Formula; Space group; Case; Functional; Ionisation energy [eV]
KN3; R-3m; (10-10) surface, 10.7 Å film; LAK; 4.01